Simulation summary

* wurtzite gallium nitride [P6$_3$mc, #186]: HSE06@PBE calculated band gap 2.92 eV; vs observed: band gap 3.36 eV (hexagonal, 300 K)
* InTe [I4/mcm]: PBEsol cell length a 8.332 Å, lattice parameter c 7.051 Å, ρ 6.579 g cm⁻³, mean nearest-neighbour (NN) spacing 2.998 Å, average distance between In and its 4 nearest neighbours 3.169 Å; vs observed: a = 8.437, c = 7.139 Å (TlSe type, tetragonal), density 6.29 g/cm³ (298 K)
* Ge6Si [C2/m], Ga substituting for Si, 25% Ga: PBE cell length a 17.67 Å, lattice constant b 4.053 Å, lattice parameter c 9.882 Å, avg. dopant–NN distance (4 neighbors) 2.465 Å, per-atom volume change ΔV/V$_0$ 0.572 %
* CrMo5Si2 [P-4m2]: r2SCAN (remark: doubtful: it includes the strain energy of another functional's geometry) formation energy referenced to the Pm-3n phases of Cr$_3$Si and Mo$_3$Si 36.88 meV per atom